We ran r2SCAN + a Boltzmann size-effect model on Pd3Be [Cmcm] ((100) top surface, current along [001], single crystal with fully diffuse surfaces) (remark: not checked against measurements; its bulk resistivity comes from a calculation that missed its lab check) and found that its line resistivity at 295 K (5 nm CD, aspect ratio 1) is 37.5 uOhm cm, its line resistivity at 295 K (10 nm CD, aspect ratio 1) is 23.0 uOhm cm and its line resistivity at 295 K (20 nm CD, aspect ratio 1) is 15.4 uOhm cm.
When ScPtGa [Pnma] (averaged over orientations, single crystal with fully diffuse surfaces) is calculated with r2SCAN + a Boltzmann size-effect model (remark: not checked against measurements; its bulk resistivity comes from a calculation that missed its lab check), the line resistivity at 295 K (5 nm CD, aspect ratio 1) is 62.6 uOhm cm, the line resistivity at 295 K (10 nm CD, aspect ratio 1) is 45.9 uOhm cm, the line resistivity at 295 K (20 nm CD, aspect ratio 1) is 37.8 uOhm cm and the line resistivity at 295 K (50 nm CD, aspect ratio 1) is 33.1 uOhm cm.